Simulation summary

Task: estimate the SCAN result for orthorhombic Ge₃Se₂SiTe₂Zr₄ (Fmm2) (remark: doubtful: it includes the strain energy of another functional's geometry).
Answer: energy of mixing from Zr2Si2TeSe and Zr2Ge2TeSe in the P4mm structure 4.554 meV/atom